{"compound": "solid Pd(C12H28NP2Te2)2 (C12H28NP2Te2 has SMILES CC(C)P(=[Te])(N=P([Te-])(C(C)C)C(C)C)C(C)C)", "system": "molecular crystal, space group P-1, 1 formula unit per primitive cell", "method": "PBE0-D4//rev-vdW-DF2", "remark": "the same calculation in rev-vdW-DF2 missed its lab check on differences between like compounds", "heat of sublimation at 298 K [kJ/mol]": 202.1}